Simulation summary

Q: What does TASK give for a Ge dangling bond (backed by two Ge and one Si) near the interface of SiO2 on relaxed Si0.25Ge0.75(001) (0.5 Å into the Si0.25Ge0.75 from interface 2) (remark: one site in one model; shallow levels aren't counted)?
A: The q (E_VBM ≤ E_F ≤ E_CBM, Si₀.₂₅Ge₀.₇₅) is -1 e.